Simulation summary

AuAlS2 in C2/c, +1.5% biaxial strain in the (001) plane, other dimensions held; GW (G₀W₀@HSE06); calculated minimum direct band gap: 2.183 eV
monoclinic Mg₃Nb₂O₈ in C2/m, -4.5% uniaxial strain along [001]; HISS; calculated minimum direct band gap: 6.978 eV; E_strain: 11.75 meV/atom; uniaxial stress (tension positive): -7.019 GPa
monoclinic Cd₂Zn₃O₅ in Cm, +1.2% uniaxial strain along [100]; DFT (r2SCAN); calculated minimum direct band gap: 0.480 eV; vs measured: Cd0.4Zn0.6O (alloy, wurtzite, P63mc): optical gap = 2.95 eV (direct, electrodeposited polycrystalline film, optical transmission)
LiHfPtIn in F-43m; WC; calculated minimum direct band gap: 1.857 eV
MgY2SiO6 in I4/m, on the lattice of MgLa2SiO6; DFT-LDA; calculated minimum direct band gap: 3.569 eV
orthorhombic SiSSe in Cmmm, at 4 GPa; HSE06+D3(BJ); calculated minimum direct band gap: 2.626 eV
orthorhombic Sr₄SiGeO₈ in F222; hybrid DFT (HSE06); calculated minimum direct band gap: 5.483 eV
rhombohedral Li₇TaO₆ in R3; DFT (PBEsol); calculated minimum direct band gap: 4.714 eV